Q: What does DFT-r2SCAN give for Sr2Pd3As3 [Immm, #71]?
A: The net magnetic moment is 0.0 μB per atom.

Q: What does DFT-r2SCAN give for the (011) surface of PtSi29N40 [P1] (remark: may be polar)?
A: The surface energy is 2.4 J/m².

Q: What does DFT-r2SCAN give for Ni25Si9N [P3] (no spin)?
A: The volume is 11 Å³ per atom.

Q: What does DFT-r2SCAN give for LiTm7Ta8C16 [P-1, #2]?
A: The shear modulus is 153 GPa and the Young's modulus is 371 GPa.

Task: estimate the DFT-r2SCAN result for AgZn3InS5 [C2221, #20] (remark: no self-trapped carrier was found).
Answer: hole self-trapping energy 0.00 eV

Q: What does HSE06 with spin-orbit coupling give for BaPb3Te4 [Cmmm]?
A: The computed band gap is 0.5 eV.

Q: What does RPBE give for a (332)-oriented surface of Ni2B (dinickel boride) [I4/mcm, #140] (without spin polarization)?
A: The surface energy is 2.0 J/m².

Task: estimate the HSEsol result for CaY2O4 [Fd-3m, #227].
Answer: computed band gap 5.8 eV